Calculated properties

monoclinic HfO2 (P21/c), P on O's site, on the O site with 3 Hf neighbours at a mean 2.08 Å, net spin 0 μB at charge +5 and 1 μB at charge +4, in a metastable form at charge +4; hybrid DFT (HSE06) (remark: it has rearranged away from the named sites; one charge is never the lowest (negative U); such values missed their lab check); emission width at 0 K (electron capture at charge +5) 0.45 eV